| compound | space group | theory | remark | ΔEf [eV per atom] |
|---|---|---|---|---|
| HgCd₄SSe₄ | No. 44 | PBEsol | - | -0.50 |
| HfSn₃S₈ | No. 3 | HSE06 | - | -0.56 |
| In₄P₂AsSb | No. 115 | PBEsol | - | -0.14 |
| Hf₄RhCd | No. 123 | HSE06 | - | -0.43 |
| K₂LiIrH₆ | No. 164 | MACE-MPA-0 (machine-learned potential) | - | -0.49 |
| Ag₃SbS₂Te₂ | No. 5 | PET-OMAD-S (machine-learned potential) | - | -0.02 |
| InAlSe₂ | No. 15 | r2SCAN | - | -0.81 |
| Mg4S2SeTe | P4mm | SCAN | - | -1.36 |
| SrMn₂NAs | No. 63 | PBEsol | - | -0.66 |
| MgAgCuIn | No. 216 | PET-MAD-S 1.6 (machine-learned potential) | - | -0.10 |
| Sr₂PtH₄ | No. 139 | PET-OMat-S (machine-learned potential) | - | -0.62 |
| Cd₆S₅Se | No. 25 | r2SCAN+D4 | doubtful: it includes the strain energy of another functional's geometry | -0.81 |